With derived from a calculation of effective masses (r²SCAN on HSE06+D3's structure, without spin-orbit coupling), we obtain for monoclinic zinc phosphorus triselenide (space group C2/m) an average intralayer effective mass of electrons at the r²SCAN level of 0.22 m_e.
With derived from a calculation of effective masses (r²SCAN on HSE06+D3's structure, without spin-orbit coupling), we obtain for orthorhombic InTeI (space group Cmc21) an average intralayer effective mass of electrons at the r²SCAN level of 0.18 m_e.
With derived from a calculation of effective masses (r²SCAN on HSE06+D3's structure, without spin-orbit coupling), we obtain for hexagonal molybdenum sulfide selenide (space group P63mc) an average intralayer effective mass of electrons at the r²SCAN level of 0.57 m_e.
With r2SCAN meta-GGA, we obtain for tetragonal antimony oxybromide (space group P4/nmm) an average intralayer effective mass of electrons at the r²SCAN level of 0.26 m_e.